r2SCAN+rVV10 run on bare RuAl(110), surface Al atom (bonded to 6 Ru and 2 Al, and to O of the adsorbate; level with the adsorbate-free surface's top heavy atom; one of 3 alike) beside reacted O3 (split into 3 × O (on Al and Ru)), coverage 1.00 per nm² (remark: other products may be lower) finished: shortest bond length Al-Ru = 2.46 Å, longest bond length Al-Ru = 2.87 Å, shortest bond length Al-Al = 2.81 Å, longest bond length Al-Al = 2.94 Å, bond length Al-O (to the adsorbate) = 1.78 Å